Cu2CdSiSe2S2 (C2) | r²SCAN | calculated least direct gap: 1.07 eV
monoclinic celsian barium aluminum silicate | HSE | calculated least direct gap: 6.67 eV
Cd2Ge2SbP3 (C2) | HSE | calculated least direct gap: 1.08 eV
InSiS3 (P-31m) | r2SCAN+rVV10 | calculated least direct gap: 2.37 eV